At the PBEsol level, PbIn₂O₄ [Fd3̄m] (remark: without LO-TO splitting) shows a highest optical phonon frequency at Γ of 550 cm⁻¹. At the PET-OMAD-S (machine-learned potential) level, ZrTiAs2Se2 [C2/m] shows a volume of 18.7 A^3/atom. At the SevenNet-l3i5 (machine-learned potential) level, Cu₇Au [P6̄m2] shows a volume of 12.7 A^3/atom. According to LDA, TiMnRhGe [F-43m] (remark: doubtful: the gap is so narrow that the bands may be crossed or inverted) has a calculated Eg (direct) of 0.172 eV. According to vdW-DF-cx, SbOBr [P4/nmm] (biaxially strained by +3% in the (001) plane) (remark: doubtful: it relaxed to a cell whose proportions differ from the given one's by over 8%) has an average electron effective mass of 0.44 m₀. According to PBEsol, MnCo₂Pt₅ [Cmmm] has an E_form of -0.12 eV per atom. According to SCAN0, BaSrLuFeO6 [F-43m] has a total magnetic moment per atom of 0.30 μB per atom. According to PET-OMAD-S (machine-learned potential), BaCa₂Zn₂CdIn [R3m] has a single-crystal elastic constant C44 of 15.68 GPa, a ν (Hill average) of 0.269, a polycrystalline longitudinal elastic wave velocity vl of 3.321 km s⁻¹, a shear sound speed (polycrystalline) of 1.866 km s⁻¹ and a Debye temperature from elastic wave velocities of 202.1 K. According to r²SCAN, Ta₂CrFe [Fm3̄m] has a volume of 14.3 A^3/atom. According to PBEsol, NaBaAgHfS₄ [P4̄2₁m] has a harmonic average of the effective mass of holes over crystal directions of 1.772 m₀ and an energy relative to the ordered I4̄ structure of 11.61 meV per atom. According to BEEF-vdW, Ba₂CoLiN [P4/mmm] has a volume of 24.7 A^3/atom. According to PBEsol, IrPt₂PdSi₄ [Pm] (biaxially strained by -1% in the (010) plane) has a DOS within ~0.2 eV of EF of 0.230 states/eV per atom, an E_strain of 2.294 meV per atom and an avg. in-plane stress (+ = tension) of -2.556 GPa. At the PBEsol level, Ge₄SSe₂Te [P2/m] shows an E_form of -0.18 eV per atom. At the evGW0@r2SCAN level, MgCd2Zn3Te6 [Cm] shows a calculated Eg of 2.18 eV. According to PET-OMat-S (machine-learned potential), Ta₅W₄Ru [P4/mmm] has a volume of 16.9 A^3/atom. According to rVV10, C16H4Cl4N4 [P-1] (+1% biaxial strain in the (001) plane, other dimensions held) (remark: doubtful) has an average electron effective mass of 3.58 m₀. According to HSE06, CO₂ [P4₂/mnm] has a calculated Eg (direct) of 8.959 eV. Experimentally, HgSe (F-43m) has an electron mass of 0.03 m_e (density-of-states). At the r2SCAN+D3(BJ) level, cinnabar-type HgSe [P3221] shows an average electron effective mass of 0.60 m₀. At the PBEsol level, CoAu4Cu5 [P3m1] shows a DOS within ~0.2 eV of EF of 0.480 states/eV per atom, a spin polarization ratio near the Fermi energy of -35.27 % and a largest atomic spin magnetic moment of 1.773 μB. At the r²SCAN level, ScRuSn5 [P4/mmm] shows an E_form of -0.13 eV per atom. At the HSE06 level, Ni2AuIn2 [P3m1] shows a bulk modulus K of 119 GPa. At the MS0 level, Mg₂Pb₅Se₂Te₅ [R3m] (remark: doubtful: the gap is so narrow that the bands may be crossed or inverted) shows a calculated Eg (direct) of 0.493 eV. At the r²SCAN level, HMnOI [Pmc21] shows a first-shell I bond distance (max.) of 2.973 Å. At the r²SCAN level, Fe₂Pt₅Zn [I4/mmm] (AFM, alternating (100) planes) shows a volume of 14.4 A^3/atom.